Calculated properties

We ran r2SCAN meta-GGA on CuCrHfS4 [#3] and found that its size of the spin moment per chromium atom with spin-orbit interaction included is 2.75 Bohr magnetons.
When YAu4Sn [#191] is calculated with r2SCAN meta-GGA, the bare Drude plasma energy is 5.63 eV, the minimum unscreened plasma energy over polarizations is 4.20 eV, the ħω of the lowest plasmon is 11.43 eV, the localized surface plasmon resonance quality factor −ε1/ε2 at 633 nm is 0.95, the absorptance averaged over the solar spectrum in the opaque limit is 27 % and the luminous transmittance of a 10 nm thick film is 27 %.